DFT results

PBE0-D3(BJ) run on gaseous As(NEt2)3 finished: shortest As-N bond length (center to ligand) = 1.845 Å, longest As-N bond length, centre to ligand = 1.868 Å, IAO atomic charge at the As center = 0.89 e, q_Bader(As), central atom = 1.49 e